Computed values

Formula, Case, Functional, Remark, Difference in gas-referenced transition-state energy between the covered and clean surfaces (covered − clean) [eV]
reaction Ir(EtCp)(cod)* → Ir(cyclo[CCH2CH2CHCHCH2CH2CH])(EtCp)* + H* on Ir(111) precovered with 0.6 (EtCp) per nm², "1.61 nm² cell, cod: 1,5-cyclooctadiene", RPBE//rev-vdW-DF2, it binds differently on the clean surface, 0.31
surface step HI* + Cl* → HCl* + I* on an Ru(0001) slab carrying 7.9 preadsorbed Cl atoms per nm², 1.02 nm² cell, RPBE//rev-vdW-DF2, "the barrier may be too high, as the path starts above the reactants' lowest state; it binds differently on the clean surface", 3.37
the reaction HBr* → Br* + H* on Mo(110) precovered with 3.6 Br per nm², 1.12 nm² cell, rev-vdW-DF2, this method missed its lab check on clean surfaces' barriers; the saddle is mainly another motion than the bond's breaking; the clean surface's value is doubtful, -0.08
Cl loss from MoCl5* to give MoCl4* and Cl* on the Si-terminated (112) facet of tetragonal-phase MoSi2 already carrying 7.3 H adatoms per nm², 1.24 nm² cell, r2SCAN+rVV10//rev-vdW-DF2, "the same calculation in rev-vdW-DF2 missed its lab check on clean surfaces' barriers; the surface itself rearranges; the layer rearranges into a higher form than its reference, and a lower one may exist; it binds differently on the clean surface", 1.62
reaction Cu(acac)2* → Cu(acac)* + acac* on Al-terminated θ-CuAl2(001) precovered with 15.9 Al per nm², "1.83 nm² cell, acac: acetylacetonate", RPBE//rev-vdW-DF2, the saddle is mainly another motion than the bond's breaking; the clean surface's value is doubtful, -0.61
surface reaction HCOOH_ads → COOH_ads + H_ads on Rh(111) with 9.9 × 10¹⁴ cm⁻² of preadsorbed CO, 1.01 nm² cell, optB88-vdW//rev-vdW-DF2, the same calculation in rev-vdW-DF2 missed its lab check on clean surfaces' barriers; the clean surface's value is doubtful, 0.61
the reaction H2* → 2 H* on Al/Sc-terminated Al3Sc(111) precovered with 13.8 Al per nm², 1.16 nm² cell, rev-vdW-DF2, "this method missed its lab check on clean surfaces' barriers; only an estimate, as no saddle converged; it binds differently on the clean surface", 0.47
reaction Ni(iPr-amd)2* → Ni(CH3CH(CH2)NC(CH3)NCH(CH3)CH3)(iPr-amd)* + H* on Al/Ni-terminated NiAl(110) precovered with 0.6 iPr-amd per nm², "1.64 nm² cell, iPr-amd: N,N'-diisopropylacetamidinate", r2SCAN+rVV10//rev-vdW-DF2, the same calculation in rev-vdW-DF2 missed its lab check on clean surfaces' barriers; the clean surface was searched harder than the layer, 0.44
reaction Ti(N(CH3)2)4* → Ti(N(CH3)2)3* + N(CH3)2* on Si-terminated C54-TiSi2(111) precovered with 8.8 Si per nm², 1.82 nm² cell, rev-vdW-DF2, "this method missed its lab check on clean surfaces' barriers; the barrier may be far too high, as the path may not begin at the reactant's lowest pose; the search may have missed a lower arrangement of the layer; the clean surface was searched harder than the layer; DFT didn't follow the whole path; it binds differently on the clean surface; the clean surface's cell may differ in width", 0.72
the reaction OH* → H* + O* on Al-terminated RuAl(100) precovered with 20.5 O per nm², 1.07 nm² cell, RPBE//rev-vdW-DF2, "the layer has a lower arrangement that the search missed; the barrier may be too high, as the path starts above the reactants' lowest state; the saddle has no imaginary mode on a rigid slab; the surface itself rearranges; may include a further rebuilding of the surface", 0.97
the reaction SiH3Cl* → SiH2Cl* + H* on Ni/Si-terminated NiSi(111) precovered with 2.6 Si per nm², 1.16 nm² cell, RPBE//rev-vdW-DF2, the clean surface's value is doubtful; it binds differently on the clean surface, 0.22
"SiH2Cl2(ads) → SiH2Cl(ads) + Cl(ads) on NbSi2(10-12) (Si termination, I precoverage 5.2 nm⁻²)", 1.53 nm² cell, optB88-vdW//rev-vdW-DF2, the same calculation in rev-vdW-DF2 missed its lab check on clean surfaces' barriers; the surface itself rearranges; it binds differently on the clean surface, 1.11